First-principles data

Formula  Symmetry  Method  Remark  Magnetic moment [μB/atom]
MoMn2As2  C2/m  r2SCAN+rVV10  the magnetic order is undecided  0.00
Zr4C3  C2/c  r²SCAN  -  0.00
Ti2Si5  P-1  r²SCAN  -  0.00
Y2RuO5  C2/m  r2SCAN+rVV10  the magnetic order is undecided  0.00